CaCd4La intermetallic (F-43m) | PBEsol | D(E) averaged from about 0.2 eV below to about 0.2 eV above EF: 0.497 states/eV per atom
Pd2Pt2GeSi3 (Pm), biaxial ε∥ = -2.4%, (001) plane | vdW-DF-cx | D(E) averaged from about 0.2 eV below to about 0.2 eV above EF: 0.303 states/eV per atom
Mg5In intermetallic (P-62m), -0.75% [0001] uniaxial strain | LDA (remark: doubtful) | D(E) averaged from about 0.2 eV below to about 0.2 eV above EF: 0.403 states/eV per atom
ScSbGe2Te2 (P4mm), under biaxial strain of +1% in the (001) plane, other dimensions fixed | PBEsol (remark: doubtful) | D(E) averaged from about 0.2 eV below to about 0.2 eV above EF: 0.506 states/eV per atom
tantalum niobium nitride TaNb2N3 (P-6m2), biaxial ε∥ = +3%, (0001) plane | r2SCAN | D(E) averaged from about 0.2 eV below to about 0.2 eV above EF: 0.077 states/eV per atom | E_strained − E_unstrained: 44.78 meV atom⁻¹ | mean biaxial stress (tension positive): 21.01 GPa
TiVCN (R3m), +2.4% [0001] uniaxial strain | PBE | D(E) averaged from about 0.2 eV below to about 0.2 eV above EF: 0.428 states/eV per atom | Fermi-surface average of vF: 4.086 10⁵ m/s
SnLuPBr (R3m), -0.75% [0001] uniaxial strain | LDA | D(E) averaged from about 0.2 eV below to about 0.2 eV above EF: 0.629 states/eV per atom | Fermi-surface average of vF: 2.412 10⁵ m/s
BaSrRu2O6 (Imm2), +0.8% biaxial strain in the (001) plane | PBE | D(E) averaged from about 0.2 eV below to about 0.2 eV above EF: 0.383 states/eV per atom | spin polarisation of the electronic states near the Fermi level: -43.67 % | maximum spin magnetic moment on a single atom: 1.335 Bohr magnetons | E_strained − E_unstrained: 1.229 meV atom⁻¹ | mean biaxial stress (tension positive): 2.135 GPa
Pt6GeSi (P4/mmm), at 1.5 GPa | PBEsol | D(E) averaged from about 0.2 eV below to about 0.2 eV above EF: 0.367 states/eV per atom
titanium telluride TiTe2 (P6_3/mmc), fixed MoTe2 cell | rev-vdW-DF2 | D(E) averaged from about 0.2 eV below to about 0.2 eV above EF: 0.677 states/eV per atom | C11: 26.64 GPa | C12: 82.46 GPa | C13: 21.70 GPa | C33: 53.57 GPa | C44: 11.28 GPa
indium gallium nitride InGaN2 (P4/mmm), fixed InScN2 cell | LAK (remark: doubtful) | D(E) averaged from about 0.2 eV below to about 0.2 eV above EF: 0.081 states/eV per atom
hafnium vanadium oxide HfV2O6 (C222), biaxial ε∥ = -2%, (100) plane | PBE | D(E) averaged from about 0.2 eV below to about 0.2 eV above EF: 0.246 states/eV per atom | spin polarisation of the electronic states near the Fermi level: 98.45 % | maximum spin magnetic moment on a single atom: 0.938 Bohr magnetons | E_strained − E_unstrained: 4.376 meV atom⁻¹ | mean biaxial stress (tension positive): -1.614 GPa
CoAgSn2 intermetallic (Pmn2_1), fixed CoAgGe2 cell | PBEsol | D(E) averaged from about 0.2 eV below to about 0.2 eV above EF: 0.329 states/eV per atom
manganese cobalt nickel antimonide Mn2CoNiSb2 (R3m), biaxial ε∥ = +1.6%, (11-20) plane | PBE (remark: doubtful: the average over energy may be far from the value at the Fermi level itself, and can even change the other way) | D(E) averaged from about 0.2 eV below to about 0.2 eV above EF: 0.422 states/eV per atom | spin polarisation of the electronic states near the Fermi level: 75.96 %
WNbSe2Te2 (P3m1), biaxial ε∥ = -1.5%, (0001) plane | LDA | D(E) averaged from about 0.2 eV below to about 0.2 eV above EF: 0.609 states/eV per atom
MoRe6Co intermetallic (P-6m2) | SCAN (remark: doubtful: the average over energy may be far from the value at the Fermi level itself, and can even change the other way) | D(E) averaged from about 0.2 eV below to about 0.2 eV above EF: 0.774 states/eV per atom